Calculated properties

At the PBEsol level, the TiVO4 (0 0 1) surface [Pmma, #51] (d_slab = 9.4 Å) shows a surface energy of 1.30 J/m².